{"compound": "3C-silicon carbide", "system": "Ge on the C site, uncharged", "method": "r²SCAN + T-matrix", "remark": "not checked against measurements", "resonant phonon-scattering frequency [THz]": 5.3}